Calculated properties

[DFT-r2SCAN] monoclinic TlAsO2 (Cc): bulk modulus B0 = 14 GPa
[DFT-r2SCAN] double perovskite barium ferromolybdate (Fm-3m): bulk modulus B0 = 158 GPa; vs lab value: Ba2FeMoO6 (tetragonal double perovskite, I4/mmm): bulk modulus = 190 GPa (290 K, equation-of-state fit to 4.7 GPa, B' = 4, neutron diffraction under pressure)
[r2SCAN+rVV10] calcite-type magnesium carbonate: enthalpy of formation = -2.26 eV atom⁻¹; vs lab value: formation enthalpy = -1095.8 kJ/mol (magnesite, 298.15 K)
[AFQMC on cohesion (against r2SCAN)] tetragonal Sr2HCl2F (P4/nmm): AFQMC correction to the cohesive energy = -0.03 eV atom⁻¹
[r2SCAN+U] perovskite TlCrO3: bulk modulus B0 = 196 GPa
[DFT-r2SCAN] monoclinic Cr2TiS4 (C2/m): bulk modulus B0 = 79 GPa
[revTPSS] La2Os (Pnma): density ρ = 9.75 g/cm3, electronic DOS g(EF) = 0.68 per eV per atom
[DFT-r2SCAN] monoclinic KBBr3 (P21/c): net magnetic moment μ = 0.00 μB/atom
[DFT-r2SCAN] orthorhombic Sc6Ni2Rh(310) (Immm), spin-unpolarized: surface energy per unit area = 1.55 J/m²
[PBEsol+U+V (U and V by linear response)] Sc2V4O9 (P-3c1), element: V: largest atomic magnetic moment from PBEsol+U+V = 1.52 Bohr magnetons
[DFT-r2SCAN] monoclinic SrCaYRuO6 (P21): net magnetic moment μ = 0.00 μB/atom
[PBEsol+DMFT at 600 K with a fixed double counting] tetragonal MnCuAl2 (I4/mmm), double counting: fixed, bands: pbesol, kelvin: 600: magnetic-ion contribution to the states at the poorer edge of the DMFT gap (0 if there is no gap or a wide band sets it) = 0.00 %, average long-lived magnetic moment of the Mn atoms from DMFT = 2.14 Bohr magnetons
[r2SCAN+rVV10] wurtzite gallium(III) phosphide (P63mc): net magnetic moment μ = 0.00 μB/atom
[DFT-r2SCAN] orthorhombic Na5InCl8 (Cmmm): bulk modulus B0 = 18 GPa
[r2SCAN+rVV10] tetragonal ThSiTe (I4/mmm): V/N = 26.6 Å³/atom
[DFT-r2SCAN] trigonal DyFe2Al (P-3m1) (remark: 4f moments left out): largest site-resolved magnetic moment = 2.69 Bohr magnetons, volume magnetization μ0M = 0.75 T, absolute spin polarisation at the Fermi level = 18 %, energetic preference for ferromagnetism over the lowest-lying alternative ordering = 13 meV per magnetic atom